Compound; Symmetry; Method; Remark; Enthalpy of formation [eV per atom]
monoclinic SrCa5SeTe5; No. 8; GGA-PBEsol; -; -1.7
trigonal intermetallic CoPd; No. 164; PET-OMat-S (machine-learned potential); -; 0.1
triclinic Ge2SSe3; No. 2; rev-vdW-DF2; -; -0.2
triclinic intermetallic Ti8Ru5Ir; No. 1; r²SCAN; -; -0.7
Cd2SiGePAs3; P1; HSE; -; -0.2
orthorhombic intermetallic Ta3NbAu2; No. 42; MACE-MPA-0 (machine-learned potential); doubtful: it relaxed to a cell whose proportions differ from the given one's by over 8%; 0.1
rhombohedral MgPbSe2 (magnesium lead selenide); No. 160; mBEEF; doubtful: it includes the strain energy of another functional's geometry; -0.8
orthorhombic intermetallic ZrHf3TaCo; No. 44; HSE; doubtful: it includes the strain energy of another functional's geometry; 0.0
rhombohedral TiVC (titanium vanadium carbide); No. 160; PET-OMAD-S (machine-learned potential); -; -0.6
chalcopyrite AgInS2; -; r²SCAN; -; -0.6
tetragonal AgAuInBSe4; No. 82; GGA-PBEsol; -; -0.2
Ag2SiSTe2; Cmc21; HSE; -; -0.2
orthorhombic intermetallic NiCu5Al6; No. 65; r2SCAN+rVV10; -; -0.3
Mg5La2Y; I4/mmm; PET-MAD-S 1.6 (machine-learned potential); -; -0.1
hexagonal CaScB4 (calcium scandium boride); No. 191; optB86b-vdW; doubtful: it includes the strain energy of another functional's geometry; -0.6
CaLa3Te4; P63/mmc; r²SCAN; -; -1.8